Computed values

DFT-r2SCAN gives Li₈USe₆ (R3̄) a nearest neighbours (Li–Se) of 2.52 Å and a nearest neighbours (U–Se) of 2.85 Å.
DFT-r2SCAN predicts that Sc6Ge2SeS3 (C2/m) has a nearest neighbours (Sc–S) of 2.62 Å, a nearest neighbours (Sc–Ge) of 2.64 Å and a nearest neighbours (Sc–Se) of 2.74 Å.
DFT-r2SCAN predicts that Ce₂CmN₃ (Immm) has a nearest neighbours (Ce–N) of 2.52 Å and a nearest neighbours (Cm–N) of 2.54 Å.
DFT-r2SCAN gives SrRh₃P₃ (C2/m) a nearest neighbours (Rh–P) of 2.22 Å and a nearest neighbours (Sr–P) of 3.21 Å.
r2SCAN+U predicts that infinite-layer SrFeO₂ has a nearest neighbours (Fe–O) of 2.00 Å and a nearest neighbours (Sr–O) of 2.65 Å.
DFT-r2SCAN gives Tl2PbCr2O8 (R-3m) a nearest neighbours (Cr–O) of 1.62 Å, a nearest neighbours (Pb–O) of 2.58 Å and a nearest neighbours (Tl–O) of 2.61 Å.
DFT-r2SCAN gives GdRhPO (P4/nmm) a nearest neighbours (Gd–O) of 2.28 Å and a nearest neighbours (Rh–P) of 2.34 Å.
DFT-r2SCAN gives Ca2Ir2GaSn3 (Cm) a nearest neighbours (Ir–Ga) of 2.61 Å, a nearest neighbours (Ir–Sn) of 2.68 Å and a nearest neighbours (Ca–Ir) of 2.96 Å.
DFT-r2SCAN gives B2 TaW a nearest neighbours (Ta–W) of 2.79 Å.
r2SCAN+rVV10 predicts that In₅AlCl₈ (F4̄3m) has a nearest neighbours (Al–Cl) of 2.14 Å and a nearest neighbours (In–Cl) of 2.92 Å.
DFT-r2SCAN gives SrCaZn₂ (P4/mmm) a nearest neighbours (Ca–Zn) of 3.27 Å and a nearest neighbours (Sr–Zn) of 3.27 Å.
DFT-r2SCAN predicts that Hf6Zr2Mn (P-62m) has a nearest neighbours (Hf–Mn) of 2.92 Å and a nearest neighbours (Hf–Zr) of 3.02 Å.
DFT-r2SCAN gives BaPt₃As (Cmcm) a nearest neighbours (Pt–As) of 2.42 Å and a nearest neighbours (Ba–Pt) of 3.07 Å.
r2SCAN+rVV10 predicts that K₂LiSrBr₅ (Cmc2₁) has a nearest neighbours (Li–Br) of 2.43 Å, a nearest neighbours (Sr–Br) of 2.97 Å and a nearest neighbours (K–Br) of 3.24 Å.
r2SCAN+U+rVV10 gives NaTlFeBr₅ (C2/c) a nearest neighbours (Fe–Br) of 2.36 Å, a nearest neighbours (Na–Br) of 2.68 Å and a nearest neighbours (Tl–Br) of 2.99 Å.
DFT-r2SCAN predicts that Mg₃Ni₆Ga₂ (Im3̄m) has a nearest neighbours (Ni–Ga) of 2.37 Å and a nearest neighbours (Mg–Ni) of 2.63 Å.
DFT-r2SCAN predicts that PdRh₂Se₄ (C2/m) has a nearest neighbours (Rh–Se) of 2.45 Å and a nearest neighbours (Pd–Se) of 2.61 Å.
DFT-r2SCAN gives VRu₂Ir (Amm2) a nearest neighbours (V–Ru) of 2.63 Å and a nearest neighbours (V–Ir) of 2.64 Å.
r2SCAN+rVV10 predicts that VN₃S₂Cl₂ (P1̄) has a nearest neighbours (N–S) of 1.58 Å, a nearest neighbours (V–N) of 1.71 Å and a nearest neighbours (V–Cl) of 2.24 Å.
r2SCAN+U gives MgVSi₂O₆ (C2/c) a nearest neighbours (Si–O) of 1.59 Å, a nearest neighbours (Mg–O) of 2.02 Å and a nearest neighbours (V–O) of 2.09 Å.
DFT-r2SCAN predicts that strontium amide (P2₁/c) has a nearest neighbours (N–H) of 1.02 Å and a nearest neighbours (Sr–N) of 2.61 Å.
DFT-r2SCAN predicts that TiV₆Mo₂ (C2/m) has a nearest neighbours (V–Mo) of 2.57 Å, a nearest neighbours (V–V) of 2.60 Å and a nearest neighbours (Ti–Mo) of 2.70 Å.
DFT-r2SCAN predicts that Rb₂GeB₄O₉ (P2₁) has a nearest neighbours (B–O) of 1.36 Å, a nearest neighbours (Ge–O) of 1.74 Å and a nearest neighbours (Rb–O) of 2.78 Å.
r2SCAN+rVV10 gives Na₈Sb₂Se (Immm) a nearest neighbours (Na–Se) of 2.87 Å, a nearest neighbours (Na–Na) of 3.05 Å and a nearest neighbours (Na–Sb) of 3.16 Å.